- InGaZnO4 in the amorphous state, Zn atom (bonded to 4 O; 3.79 Å from the defect) at an O vacancy holding one H (charge +1; as H on metal; the missing O was bonded to 2 Ga and 1 Zn; nearest metals Ga at 1.8 Å, Zn at 1.8 Å, Ga at 2.9 Å, Zn at 3.8 Å and Ga at 3.9 Å): LAK on r2SCAN geometries (remark: such values missed their lab check; a learned potential made the glass) ⁶⁷Zn quadrupolar coupling constant C_Q -30.4 MHz